Within ωB97M-V/C-PCM//B3LYP-D4, Si-N bond breaking by H2O (aqueous, Si3N4 cluster model SiF3-N(SiH3)2) (2 further explicit waters, in pure water, associative path) (remark: this method missed its lab check) is found to have a G(INT3, adduct) − G(separated reactants) at 25 °C of 26.9 kJ/mol, a ΔG_TS4 relative to the sum of the isolated reactants (transfer of 2 H, T = 25 °C) of 45.6 kJ/mol, a free energy ΔG of the fourth reaction intermediate referenced to infinitely separated reactants (adduct, 25 °C) of 8.2 kJ/mol, a ΔG(TS5, Si-N breaking) at 25 °C relative to separated reactants of 11.7 kJ/mol and a relative free energy of the product complex (PC) at 25 °C, with the sum of the isolated reactants set to zero of -16.9 kJ/mol. Within ωB97M-V/SMD//B3LYP-D4, the aqueous cleavage of the Ge-O bond of Ge(OH)3-OGe(OH)3 (a cluster model of GeO2) by acid hydrolysis with H3O⁺ (6 further explicit waters, etchant at 1 mol/L, associative path) (remark: this method missed its lab check; probably too high, as the hydronium must stay beside the bond) is found to have a G(INT3, adduct) − G(separated reactants) at 25 °C of 38.4 kJ/mol, a TS4 Gibbs energy ΔG referenced to the separate reactants at 25 °C (Ge–O bond rupture) of 39.0 kJ/mol and a relative free energy of the product complex (PC) at 25 °C, with the sum of the isolated reactants set to zero of 20.3 kJ/mol. Within ωB97M-V/SMD//B3LYP-D4, the attack of HF on SiF3-OZr(OH)3 (a cluster representing zirconium silicate) that breaks the Si–O bond in water (3 further explicit waters, etchant at 1 mol/L, associative path) (remark: this method missed its lab check; includes the metal's uptake of water; the metal may hold too few waters; forms with a further bridge, which can be much lower, were left out) is found to have a G(INT3, adduct) − G(separated reactants) at 25 °C of -57.7 kJ/mol, a free energy ΔG of the fourth reaction intermediate referenced to infinitely separated reactants (adduct, 25 °C) of -53.6 kJ/mol, a ΔG(TS5, Si-O breaking) at 25 °C relative to separated reactants of -32.8 kJ/mol and a relative free energy of the product complex (PC) at 25 °C, with the sum of the isolated reactants set to zero of -52.6 kJ/mol. the attack of HF(aq) that breaks the Si–N bond of SiF3-N(SiH3)2 (a cluster representing silicon nitride) (2 further explicit waters, etchant at 1 mol/L, associative path) was studied in ωB97M-V/C-PCM//B3LYP-D4 (remark: this method missed its lab check), where its G(INT3, adduct) − G(separated reactants) at 25 °C equals -17.5 kJ/mol and its relative free energy of the product complex (PC) at 25 °C, with the sum of the isolated reactants set to zero equals -27.1 kJ/mol. Within ωB97M-V/C-PCM//B3LYP-D4, the attack of HF(aq) that breaks the Si–N bond of SiF3-NHSiH3 (a cluster representing silicon nitride) (6 further explicit waters, etchant at 1 mol/L, associative path) (remark: this method missed its lab check) is found to have a G(INT3, adduct) − G(separated reactants) at 25 °C of -46.7 kJ/mol, a G_rel of TS4 (Si-N scission, H transfer, T = 25 °C, isolated reactants as zero) of -1.7 kJ/mol and a relative free energy of the product complex (PC) at 25 °C, with the sum of the isolated reactants set to zero of -53.8 kJ/mol. the aqueous cleavage of the Si-O bond of Si(OSiH3)F2-OSiH3 (a cluster model of SiO2) by F⁻ (4 further explicit waters, etchant at 1 mol/L, associative path) was studied in ωB97M-V/SMD//B3LYP-D4 (remark: this method missed its lab check), where its G(INT3, adduct) − G(separated reactants) at 25 °C equals 22.3 kJ/mol and its relative free energy of the product complex (PC) at 25 °C, with the sum of the isolated reactants set to zero equals -3.5 kJ/mol. the attack of HF on SiF3-OHf(OH)3 (a cluster representing hafnium silicate) that breaks the Si–O bond in water (3 further explicit waters, etchant at 1 mol/L, associative path) was studied in LC-ωPBE-D3(BJ)/SMD//B3LYP-D4 (remark: this method missed its lab check; includes the metal's uptake of water; the metal may hold too few waters; forms with a further bridge, which can be much lower, were left out), where its G(INT3, adduct) − G(separated reactants) at 25 °C equals -59.6 kJ/mol, its free energy ΔG of the fourth reaction intermediate referenced to infinitely separated reactants (adduct, 25 °C) equals -59.7 kJ/mol, its ΔG(TS5, Si-O breaking) at 25 °C relative to separated reactants equals -29.6 kJ/mol and its relative free energy of the product complex (PC) at 25 °C, with the sum of the isolated reactants set to zero equals -51.4 kJ/mol. Within r2SCAN-D4/SMD//B3LYP-D4, the aqueous cleavage of the Si-N bond of SiF3-NHSiH3 (a cluster model of silicon nitride) by water (2 further explicit waters, in pure water, associative path) (remark: this method missed its lab check) is found to have a G(INT3, adduct) − G(separated reactants) at 25 °C of 5.4 kJ/mol, a fourth transition-state free energy with respect to infinitely separated reactants (hydrogen transfer, 25 °C) of 7.5 kJ/mol, a free energy ΔG of the fourth reaction intermediate referenced to infinitely separated reactants (adduct, 25 °C) of -25.6 kJ/mol and a relative free energy of the product complex (PC) at 25 °C, with the sum of the isolated reactants set to zero of -53.5 kJ/mol.